bare m-HfO<sub>2</sub>(-111) surface, surface Hf atom (bonded to 6 O, and to F of the adsorbate; 0.8 Å below the adsorbate-free surface's top heavy atom) beside reacted ClF3 (split into ClF (on O) and 2 × F (on Hf)), coverage 0.76 per nm²; r2SCAN on r2SCAN+rVV10 geometries (remark: other products may be lower); Hf Bader charge (ground state) 2.63 e; Bader charge on Hf in the core-hole state, including the charge of the hole 2.79 e